Computed values

Crystal & Case & Method & Remark & Result \\
\hline
β-Ga$_{2}$O$_{3}$ & oxygen-site arsenic, 4i lattice site bonded to 3 Ga, mean bond length 1.87 Å, best-case growth environment, elemental-referenced chemical potentials of 0 eV (As) and -2.88 eV (O) & r²SCAN with HSE06 band edges + a polaron self-interaction correction & not checked against measurements & charge-state 0 formation energy (E$_{F}$ at the VB maximum) 4.12 eV \\
TiI4 on an unpassivated Si(100) wafer surface, p(2×2) with buckled dimers & molecularly adsorbed at 0.85 per nm² & r²SCAN+rVV10 & at best metastable, as a reacted form is lower in r2SCAN+rVV10 & E$_{def}$,surf 1.15 eV; adsorbate distortion energy 2.06 eV; interaction energy of adsorbate and substrate frozen in their adsorbed geometries -6.04 eV; change in nonlocal dispersion energy on adsorption -0.55 eV; change in vibrational zero-point energy (ZPE) due to adsorption 0.00 eV; maximum adsorbate vibrational wavenumber (harmonic approximation) 410 cm-1 \\